Formula & Case & Functional & Remark & Result \\
\hline
clean Si(001)-(2×1) surface, εxx = εyy = +3.0% & reaction Ge (adatom) + Si (top layer) → Ge (top layer) + Si (adatom) (an adatom's exchange into the top layer), slab model with a 2.51 nm² lateral cell & HSE06-D3(BJ)//r2SCAN+rVV10 & not checked against measurements; a bare dimer is flat rather than buckled in some state; on this stretched face a flat dimer may be lower & barrier height with respect to the start of the path 1.46 eV; barrier for the reverse reaction 0.69 eV; effective energy barrier (largest climb from any state to any later state on the path) 1.46 eV \\
otherwise clean Si(001)-2×1 with an in-plane strain of −1.5% & reaction BH2* → BH* + H* (decomposition of an adsorbed fragment; the group's H moves to a surface Si atom that is three or more bonds from its site, and its B atom bonds to a surface Si atom that is two bonds from its site) at the two atoms of one dimer (Si-BH2 and Si-H), slab model with a 2.29 nm² lateral cell & RPBE//r2SCAN+rVV10 & r2SCAN+rVV10 missed its lab check on barriers; a lower path may exist; a state with two lone dangling bonds may have a lower, spin-polarized form; the surface rearranged as it relaxed & barrier height with respect to the start of the path 1.78 eV; barrier for the reverse reaction 1.99 eV \\
NH2/NH-terminated amorphous Si3N4 (4.3 NH2/nm², 4.3 NH/nm²) & reaction C2H2N3* + H2 → triazole + H* at a full inhibitor layer of 1,2,4-triazole (bound by triazole + NH2* → C2H2N3* + NH3; 3.4 per nm²), 1.16 nm² of surface per supercell & rev-vdW-DF2//r2SCAN+rVV10 & r2SCAN+rVV10 missed its lab check on layers' densities and losses; its edge-sharing tetrahedra may be unusually reactive; one patch of a glass that a learned potential made; the slab has a lower form & activation barrier from the adsorbed state 2.88 eV; apparent barrier (transition state vs. separated reactants) 2.78 eV; overall reaction energy, separated reactants to separated products 0.81 eV \\
H-terminated Ge(111) (one H per surface Ge atom) & etch step (*Ge)3GeH + H2O(g) + H2O(g) → (*Ge)3Ge(OH) + H2(g) + H2O(g) (H2O replacing H, with a second H2O as the proton's relay), simulation box with 1.25 nm² in-plane area & HSE06-D3(BJ)//r2SCAN+rVV10 & r2SCAN+rVV10 missed its lab check on barriers & activation energy from the adsorbed state 1.72 eV; E(TS) − E(separated reactants) 1.24 eV; backward barrier from the surface-bound products 1.54 eV; overall Ea (max. rise from any state to a later one, incl. desorption) 1.72 eV \\
α-cristobalite SiO2(101) terminated by 4.9 non-geminal single silanol groups per nm² & reaction O-H* + SiMe3(NC4H8) → O-SiMe3* + pyrrolidine (first ligand exchange), slab model with a 1.63 nm² lateral cell & RPBE//r2SCAN+rVV10 & r2SCAN+rVV10 missed its lab check on barriers; a higher saddle may lie on the way; a lower path may exist & activation energy from the adsorbed state 0.64 eV; apparent activation energy (TS relative to the separated reactants) 0.72 eV \\
amorphous Al2O3 with 7.2 OH per nm² & reaction O-H* + HfCp(OMe)3 → O-Hf(C5H5)(OMe)2* + MeOH (HfCp(OMe)3 = (cyclopentadienyl)trimethoxohafnium), 1.11 nm² cell & r2SCAN+rVV10 & this method missed its lab check on barriers; a lower path may exist; one patch of a glass that a learned potential made; the slab has a lower form & activation barrier from the adsorbed state 0.25 eV; apparent barrier (transition state vs. separated reactants) -1.78 eV \\
OH-terminated amorphous Ta2O5 (4.7 OH nm⁻²) & reaction O-H* + SiMe3(NMe2) → O-SiMe3* + HNMe2 (SiMe3(NMe2) = (dimethylamino)trimethylsilane), 1.27 nm² of surface per supercell & ωB97M-V//r2SCAN+rVV10 & r2SCAN+rVV10 missed its lab check on barriers; a lower path may exist; one patch of a glass that a learned potential made; the slab has a lower form & activation barrier from the adsorbed state 0.70 eV; apparent barrier (transition state vs. separated reactants) -0.80 eV \\
AlN(0001) with a mixed 3:1 NH2:NH3 termination, one group on every top Al atom & reaction N-H* + HfCp2Me2 → N-Hf(C5H5)2Me* + CH4 (HfCp2Me2 = bis(cyclopentadienyl)dimethylhafnium), 1.00 nm² of surface per supercell & HSE06-D3(BJ)//r2SCAN+rVV10 & r2SCAN+rVV10 missed its lab check on barriers; a higher saddle may lie on the way; an approximate top, which may be no true saddle; the polar slab has an unscreened field; the saddle may be that of another motion & activation barrier from the adsorbed state 2.41 eV; apparent barrier (transition state vs. separated reactants) 1.67 eV \\
clean Si(001)-(2×1) surface, εxx = εyy = +3.0% & reaction C (second layer) + Si (top layer) → C (top layer) + Si (second layer) (direct exchange between the top two layers; the two bonded atoms swap places directly, with no adatom or vacancy to help), slab model with a 2.51 nm² lateral cell & HSE06-D3(BJ)//r2SCAN+rVV10 & not checked against measurements; a bare dimer is flat rather than buckled in some state; a structure isn't fully relaxed; its electronic state is in doubt; on this stretched face a flat dimer may be lower; the path was followed in a higher electronic state; the surface rearranged as it relaxed & activation barrier relative to an intermediate 1.37 eV; backward barrier from an intermediate 2.01 eV \\
hydroxylated rutile SnO2(110) with 4.7 terminal OH and 4.7 μ-OH per nm² & reaction O-H* + O-GaMe2* → (O)2GaMe* + CH4 (later ligand exchange; following O-H* + GaMe3 → O-GaMe2* + CH4; the grafted Ga is bonded to one O and one OH of the surface), slab model with a 1.29 nm² lateral cell & r2SCAN+rVV10 & this method missed its lab check on barriers; other bonds change too; sensitive to the slab's thickness & activation energy 1.28 eV; backward barrier from the adsorbed products 0.61 eV \\
TiN(111) + 1 ML O (next-layer N sites) + 1/3 ML H (on O) & reaction O-H* + hexyne → O-(hexyne·H)* (hexyne = 3-hexyne), 0.93 nm² of surface per supercell & r2SCAN+rVV10 & this method missed its lab check on barriers; a higher saddle may lie on the way; its electronic state is in doubt & activation barrier from the adsorbed state 0.94 eV; apparent barrier (transition state vs. separated reactants) 0.07 eV \\
Cl-covered Pt(111) (5.6 Cl atoms per nm² on the terrace) & etch step *PtCl + *Cl → PtCl2(g) (the Pt is an adatom, and takes Cl from the terrace), periodic surface cell, 1.07 nm² in area & RPBE//r2SCAN+rVV10 & not checked against measurements; its electronic state is in doubt; the saddle may be that of another motion & activation energy 0.10 eV; backward barrier from the adsorbed product state 0.20 eV \\
amorphous WO3 with 4.1 OH per nm² (a model of tungsten's native oxide) & reaction C3H9Si* + H2 → C3H10Si + H* at a full inhibitor layer of (dimethylamino)trimethylsilane (bound by SiMe3(NMe2) + H* → SiC3H9* + C2H7N; 2.7 per nm²), 1.46 nm² cell & ωB97M-V//r2SCAN+rVV10 & r2SCAN+rVV10 missed its lab check on layers' densities and losses; a higher saddle may lie on the way; one patch of a glass that a learned potential made & activation barrier from the adsorbed state 2.33 eV; apparent barrier (transition state vs. separated reactants) 2.23 eV \\
clean (110) surface of tungsten & reaction C4H10O3P* + H2O → BuPO3H2 + OH* at a full inhibitor layer of butylphosphonic acid (bound by BuPO3H2 → PC4H10O3* + ½ H2; 5.4 per nm²), 1.48 nm² of surface per supercell & optB88-vdW//r2SCAN+rVV10 & r2SCAN+rVV10 missed its lab check on layers' densities and losses & activation barrier from the adsorbed state 1.07 eV; apparent barrier (transition state vs. separated reactants) 0.90 eV; ΔEr for non-interacting reactants going to non-interacting products, with the surface annealed 1.47 eV \\
hydroxylated monoclinic HfO2(-111), with 2.3 terminal OH and 2.3 bridging OH per nm² & reaction O-H* + O-Hf(MeCp)2(OMe)* → (O)2Hf(MeCp)2* + MeOH (later ligand exchange; following O-H* + Hf(MeCp)2Me(OMe) → O-Hf(MeCp)2(OMe)* + CH4; the grafted Hf is bonded to one O of the surface), 1.31 nm² cell & r2SCAN+rVV10 & this method missed its lab check on barriers; other bonds change too & activation energy 1.36 eV; backward barrier from the adsorbed products 0.00 eV; effective energy barrier including the desorption step (largest climb from any state to any later state) 1.99 eV \\
bare (101)-oriented anatase TiO2 surface & etch step CH2F2(g) → CH2F (on 1 O and 1 Ti) + F (on 1 Ti) (CH2F2 breaking its C-F bond), simulation box with 1.16 nm² in-plane area & HSE06-D3(BJ)//r2SCAN+rVV10 & not checked against measurements & activation energy from the adsorbed state 1.50 eV; E(TS) − E(separated reactants) 0.99 eV; reverse activation barrier 2.21 eV; overall reaction barrier, taken as the greatest climb from any state to one after it 1.50 eV \\